First-principles data

[r²SCAN] amorphous In-Zn-O with In:Zn = 1:3, Zn atom (bonded to 4 O; 3.86 Å from the defect) at an O vacancy with one H 2.1 Å away (charge -1; as H on metal; the missing O was bonded to 2 In and 2 Zn; the metals nearest to the vacant site are Zn at 1.7 Å, In at 2.0 Å, Zn at 2.3 Å, In at 2.6 Å and Zn at 2.6 Å) (remark: not checked against measurements; a learned potential made the glass; it may ionize in a larger cell; metals trap two of the electrons, and in HSE06 such forms are almost never as stable as charge +1; without the cell's charged background, about 0.2 eV higher per unit of positive charge; with the core hole its sign may differ): initial-state zinc 1s core-electron binding energy minus its mean value in the film without defects = -0.03 eV, change in the atom's initial-state Zn 1s binding energy on introducing the defect = -0.07 eV
[PBEsol on HSE06 geometries] 4H-carborundum, P-Cl pair (P_Si–Cl_C), 4H polytype, charge -1, spin 1/2, on the hexagonal site of C and the quasi-cubic site of Si, about C1 symmetry, nucleus: Si with 4 C at 1.88 to 1.90 Å, 2.67 Å from the atom with the most spin (remark: the isotropic part lacks core polarization): Si-29 contact hyperfine constant = -4.13 MHz, anisotropic HF interaction constant b for ²⁹Si (defined by A∥ = a + 2b) = -2.05 MHz
[r2SCAN + harmonic transition-state theory] NbB2 (niobium diboride) (P6/mmm), migration of the O interstitial, 1 bar O2 atmosphere, fastest transport direction, lying in the (001) plane, ideal dilute solution assumed, compound formation excluded (remark: not checked against measurements; the real crystal is probably full of vacancies, unlike this ideal one): base-10 logarithm of the permeability in atoms per meter per second at 100 °C = -18.6, base-10 logarithm of the permeability in atoms per meter per second at 400 °C = -2.6, base-10 logarithm of the permeability in atoms per meter per second at 800 °C = 4.9
[r2SCAN on HSE06 geometries] ordered Hf0.5Zr0.5O2 (Pc), W-La pair (W_Hf–La_Zr), polar orthorhombic phase, Hf and Zr in alternate (001) planes, charge -2, spin 3/2, about C1 symmetry, nucleus: Hf with 7 O at 2.04 to 2.25 Å, 3.41 Å from the atom with the most spin (remark: hardly checked against measurements for such a metal; the isotropic part lacks core polarization): ¹⁷⁷Hf Fermi contact hyperfine interaction = 3.64 MHz, ¹⁷⁷Hf dipolar HFC A_dip (A∥ = A_iso + 2A_dip) = 0.16 MHz
[r2SCAN+rVV10] Al3O3N with an amorphous structure, reaction Al-O + H2 → Al-H + H-O of one molecule with one Al-O bond, at one 1.78 Å bond picked for a low product, with the attacked Al bonded to 4 O and 1 N, and the leaving O to 3 Al at angles of 131° and 134° to the bond, before the molecule comes (remark: a learned potential made the glass): net Bader charge of the aluminum atom under attack = 2.49 e, QTAIM charge of the leaving O atom = -1.66 e
[r2SCAN+rVV10//rev-vdW-DF2] the reaction MoF6(g) + 2 SiCl4(g) + 7 H2(g) → MoSi2(s) + 8 HCl(g) + 6 HF(g) (remark: this method missed its lab check, putting depositions too far uphill): ΔE_rxn (electronic) = 6.35 eV, free energy change of the reaction at 200 °C, 1 bar of each gas = 3.60 eV, free energy change of the reaction at 300 °C, 1 bar of each gas = 2.96 eV, free energy change of the reaction at 400 °C, 1 bar of each gas = 2.31 eV
[r2SCAN-D4/SMD//B3LYP-D4] neutral In–O bond hydrolysis in InF2(H2O)–OIn(OH)2(H2O) (In2O3 cluster model) in water, microsolvated by 3 additional waters, hydrolysis in pure water (remark: this method missed its lab check; the metal has fewer neighbors than in many solids, so may react far more easily than its film; the metal may hold too few waters; ωB97M-V's barriers on metals are below measured ones; forms with a further bridge, which can be much lower, were left out): overall free-energy barrier ΔG‡ (25 °C, largest climb from the reactants or any earlier minimum) = 40.8 kJ mol⁻¹, log10 of the pseudo-first-order Eyring rate constant per bond in s⁻¹ at 25 °C in pure water = 5.6
[optB88-vdW//rev-vdW-DF2] Ti(CH3)Cl3/Al-terminated Al3Ti(110) with an H precoverage of 17.1 nm⁻², surface cell area 1.4 nm² (remark: the same calculation in rev-vdW-DF2 missed its lab check on clean surfaces; the search may have missed a lower arrangement of the layer): adsorption energy ΔE_ads (exothermic negative) = -1.16 eV
[transition-state theory on r2SCAN+rVV10] BPSG dielectric containing three boron and two phosphorus atoms per 14 silicon atoms (represented by Si28B6P4O75), reaction Si-O + H2S → Si-SH + H-O of one molecule with one Si-O bond, for one representative 1.61 Å Si–O bond, attacked Si coordinated by 4 O, leaving O by 2 Si, Si–O–Si angle 150° (remark: not checked against measurements; the glass is a bond-switching model; no tunnelling or back reaction): log10 of the pre-exponential factor in s⁻¹ at 25 °C, including the zero-point contribution = 11.5, log10(k/s⁻¹) at 400 °C, with the molecule already next to the bond = -7.8, log10 of the reaction rate per bond in s⁻¹ at 400 °C, in equilibrium with the gas at 1 bar = -12.7, log10 of the pre-exponential factor in s⁻¹ at 400 °C, including the zero-point contribution = 11.2, log10(k/s⁻¹) at 900 °C, with the molecule already next to the bond = 0.2, log10 of the reaction rate per bond in s⁻¹ at 900 °C, in equilibrium with the gas at 1 bar = -5.3
[rev-vdW-DF2] AbC CbA-stacked HfSSe/SnS2 heterobilayer with HfSSe on top, ordered Se-Hf-S from the bottom, stacking listed bottom to top, anions in uppercase, layers strained to a common in-plane lattice constant (remark: not checked against measurements; sensitive to the choice of valence shells): relative energy ΔE (reference: AbC AcB stacking) = 68.17 meV per unit cell, interlayer separation measured between the facing planes of atoms = 3.646 Å
[HSE06 ΔSCF on r2SCAN geometries] In-Ga-Zn oxide (amorphous, 1:2:1 metal atomic ratio), Zn atom (neighbours O at 1.92, 1.93 and 1.95 Å; H at 1.71 Å; nearest metal Ga at 3.12 Å; 1.71 Å from the defect) at an O vacancy holding one H (charge +1; as H on metal; the missing O was bonded to 2 In, 1 Ga and 1 Zn; nearest metals Zn at 2.0 Å, In at 2.2 Å, In at 2.3 Å, Ga at 2.5 Å and In at 3.3 Å) (remark: not checked against measurements; a learned potential made the glass; without the cell's charged background, about 0.2 eV higher per unit of positive charge): Zn 2p core-level shift (CLS) from the mean Zn binding energy in the pristine film = 0.08 eV
[harmonic transition-state theory on RPBE//rev-vdW-DF2] H2O2* → OOH* + H* on Ir(111) with 2.5 nm⁻² of preadsorbed N,N'-dimethylacetamidinate, 1.61 nm² cell, Me-amd: N,N'-dimethylacetamidinate (remark: any barrier to entering the layer is left out): log10 of the reactive sticking probability at 300 °C, assuming no blocking by the layer = -4.6
[r2SCAN+rVV10 with HSE06 band edges] monoclinic diarsenic triselenide (P2_1/c), Be incorporated on the As sublattice, 4e site, 3 × Se at avg. 2.42 Å, most favorable growth limit for this defect, Δμ(Be) = -1.88 eV, Δμ(As) = -0.34 eV vs. the elements (remark: the defect may not keep this charge in a larger cell; not checked against measurements): formation energy (charge +2, Fermi level at VBM) = 1.57 eV
[harmonic transition-state theory on r2SCAN+rVV10//rev-vdW-DF2] cyclo[CH(SiH3)CHCHCHCH]* → cyclo[CH(SiH2)CHCHCHCH]* + H* on the Si-terminated ZrSi2(021) surface (axes c < a < b) (remark: the same calculation in rev-vdW-DF2 missed its lab check on barriers; the barrier may be too low, as DFT didn't follow the whole path): log10 k_f(200 °C) in s⁻¹ = 6.1, log10 k_f(300 °C) in s⁻¹ = 7.1, log10 k_f(400 °C) in s⁻¹ = 7.8, log10 k_b (s⁻¹ per site, unit coverages) at 300 °C = -0.1, log10 of the probability of reaction per surface impingement from the gas at 300 °C = 0.0
[r²SCAN] cubic yttrium sesquioxide, migration of the He interstitial, path: the lowest for long-range travel, charge 0 (remark: not checked against measurements): lowest principal value of the elastic dipole difference, saddle point minus orientation-averaged ground state (positive = expansive) = -0.1 eV, middle eigenvalue of ΔP = P_saddle − ⟨P_ground state⟩, with ⟨ ⟩ the average over orientations (positive for lattice expansion) = 1.9 eV, largest principal value of the saddle-point elastic dipole tensor relative to the orientationally averaged ground-state dipole tensor (positive for lattice expansion) = 4.2 eV
[PBEsol] hydroxylated monoclinic HfO2(-111), with 2.3 terminal OH and 2.3 bridging OH per nm², band of the O-H stretch of hydrogen-bonded OH bonded to two Hf (the lower in wavenumber of 2 such; one mode per cell) at the reacting site after the step O-H* + MoOCl4 → O-MoOCl3* + HCl, 1.3 nm² cell (remark: other bonds also changed, which the equation doesn't show; the product may have lower forms): avg. bond length (stretching bonds) = 1.002 Å